Computed values

Cr1 Mn5 Mo4 Ni2 (space group C2/m, monoclinic) by HSE06 => cell volume per atom 12.0 Å³ per atom
B2 Ba1 Be2 Cd1 F2 O6 (space group P-3, trigonal) by PBEsol => formation enthalpy -2.73 eV atom⁻¹